crystal	symmetry	functional	result
rutile-type FeF2	-	r2SCAN	calculated E_g (direct) 1.28 eV
La6PtI10	P-1	HSE06	calculated E_g (direct) 0.65 eV
Tl4BaTe3	R-3m	HSE06	calculated E_g (direct) 1.59 eV
Cs2TeI6	P-3m1	HSE06	calculated E_g (direct) 2.05 eV
HgCdSe2	P212121	HSE06	calculated E_g (direct) 1.10 eV
KMn3O6	P21/m	r2SCAN	calculated E_g (direct) 0.64 eV
KLaTe2	R-3m	HSE06	calculated E_g (direct) 2.85 eV; calculated density 4.58 g/cm³; signed distance to the hull of all other phases (positive above) -113 meV/atom
CsPaSe3	Pm-3m	r²SCAN+rVV10	calculated E_g (direct) 1.07 eV
SrZnAsH	P3m1	HSE06	calculated E_g (direct) 2.13 eV
InHf2NbO8	P2	r²SCANh	calculated E_g (direct) 4.74 eV; signed distance to the hull of all other phases (positive above) 50 meV/atom
LuTeI	R3m	HSE06	calculated E_g (direct) 3.17 eV
NaLu3ZnO6	R-3c	r²SCANh	calculated E_g (direct) 5.40 eV; calculated density 9.35 g/cm³; signed distance to the hull of all other phases (positive above) 149 meV/atom
Li3LuO3	P21/m	HSEsol	calculated E_g (direct) 6.22 eV; calculated density 5.89 g/cm³; signed distance to the hull of all other phases (positive above) 41 meV/atom
Li2AgBi	Cmcm	HSE06	calculated E_g (direct) 0.58 eV
TlAuI2	Pnnm	HSE06	calculated E_g (direct) 3.31 eV; calculated density 5.91 g/cm³; signed distance to the hull of all other phases (positive above) -9 meV/atom
Rb2Ti2O5	C2/m	HSE06	calculated E_g (direct) 5.14 eV